DFT results

formula & symmetry & system & method & result \\
\hline
orthorhombic ordered MgS₀.₂₅Te₀.₇₅ & Pmm2, orthorhombic & neutral Te vacancy (V_Te) (site 1 of 2), 32-atom cell & HSE06 & calculated widest DOS gap near the Fermi level EF 2.000 eV; calculated energy of the lowest unoccupied state relative to the highest occupied state 2.000 eV \\
hexagonal Ga1 Mg4 Pt2 Si1 & P6̄m2, hexagonal & - & PBEsol & volume per atom 17.2 Å^3/atom \\